First-principles data

## rhombohedral lanthanum zinc ruthenium oxide La$_{2}$ZnRuO$_{6}$ (space group R$\bar{3}$, No. 148)
r²SCAN results
Zn quadrupolar coupling magnitude: 4.22 MHz
highest zero-field quadrupole resonance frequency of the Zn nuclei: 1.27 MHz
principal EFG component V$_{zz}$ at the Ru site: -17.4 ×10²¹ V/m²
EFG asymmetry (Ru): 0.00
Ru quadrupolar coupling magnitude: 194 MHz
highest zero-field quadrupole resonance frequency of the Ru nuclei: 58.2 MHz

## tetragonal hafnium tin oxide HfSnO$_{4}$ (space group I4$_{1}$md, No. 109)
r2SCAN shifted to the HSE06 gap results
refractive index at 589 nm (E ⊥ c): 1.98
real part of the refractive index for E ∥ c at 589 nm: 2.08

## monoclinic nickel rhodium silicide Ni$_{3}$RhSi$_{4}$ (space group Pm, No. 6)
r²SCAN results
unscreened Drude plasma energy: 4.28 eV
lowest principal unscreened plasma frequency: 2.99 eV
lowest bulk plasmon energy: 20.77 eV
solar absorptance of an opaque sample: 49 %
light transmittance τ$_{v}$ of a 10 nm layer: 24 %
width of the hyperbolic region: 0.00 eV

## Hf2Co5ZnB2 (space group P4/mbm)
r²SCAN results
5d-projected local density of states at the Fermi level per eV per hafnium atom: 0.13
3d-projected local density of states at the Fermi level per eV per cobalt atom: 0.29
3d-projected local density of states at the Fermi level per eV per zinc atom: 0.015
2p-projected local density of states at the Fermi level per eV per boron atom: 0.086

## trigonal scandium titanium iridium oxide ScTiIrO$_{6}$ (space group P$\bar{3}$1c, No. 163)
r²SCAN results
average QTAIM charge of Sc: 2.18 e
average QTAIM charge of Ti: 2.34 e
average QTAIM charge of Ir: 2.02 e
average QTAIM charge of O: -1.09 e

## trigonal bismuth zinc fluoride BiZnF$_{6}$ (space group P$\bar{3}$1c, No. 163)
r²SCAN results
free-carrier plasma frequency: 1.80 eV
v$_{F}$,rms: 2.24 ×10⁵ m/s
product of electrical resistivity ρ and carrier mean free path λ: 35.5 ×10⁻¹⁶ Ω m²
minimum plasma energy ħω_p: 1.65 eV
maximum Drude plasma frequency: 2.08 eV
ρλ product along the best axis: 26.6 ×10⁻¹⁶ Ω m²

## Tl2ReBr2Cl4 (space group I4/mmm)
r2SCAN+rVV10 results
calculated minimum direct band gap: 1.92 eV
calculated band gap in the presence of spin-orbit coupling: 1.51 eV

## Y2Ni6B (space group R-3m)
r²SCAN results
principal EFG component V$_{zz}$ at the B site: -0.30 ×10²¹ V/m²
EFG asymmetry (B): 0.00
B quadrupolar coupling magnitude: 0.292 MHz
highest zero-field quadrupole resonance frequency of the B nuclei: 0.146 MHz